- Mg8Pt4Pd2ZnAu [P2/m]: r2SCAN mean Au-site bond distance (CN = 14) 2.939 Å